First-principles data

clean TiN(100), surface Ti atom (bonded to 5 N, and to B of the adsorbate; 0.1 Å below the adsorbate-free surface's top heavy atom) beside the adsorbed product of the step BCl3 → BCl2* + Cl*, coverage 0.86 per nm²
functional: RPBE ΔSCF on r²SCAN+rVV10 geometries
remark: its lab check passed, but had no case like this; the product may have lower forms
Ti 2p3/2 BE shift from the substrate signal: -0.09 eV

bare TiO2 anatase (101) surface, surface Ti atom (bonded to 5 O, and to Cl of the adsorbate; 0.8 Å below the adsorbate-free surface's top heavy atom) beside intact adsorbed SiMe3Cl, coverage 0.86 per nm²
functional: HSE06 ΔSCF on r²SCAN+rVV10 geometries
remark: its lab check passed, but had no case like this; at best metastable, as a reacted form is lower; less sure for a transition metal in a compound
Ti 2p3/2 BE shift from the substrate signal: -0.11 eV

clean C54-TiSi2(001), surface Ti atom (bonded to 8 Si, and to S of the adsorbate; 0.1 Å below the adsorbate-free surface's top heavy atom) beside reacted SF4 (split into S (on Si and Ti), 3 × F (on Ti) and F (on Si and Ti)), coverage 0.64 per nm²
functional: r²SCAN ΔSCF on r²SCAN+rVV10 geometries
remark: its lab check passed, but had no case like this; the thin slab distorts; the surface is metastable, as it has a lower form; other products may be lower
Ti 2p3/2 BE shift from the substrate signal: 0.44 eV
Ti 2p3/2 XPS shift due to initial-state effects, measured from the substrate's own peak: 0.74 eV
final-state component of the Ti 2p3/2 CLS (referenced to the substrate line): -0.30 eV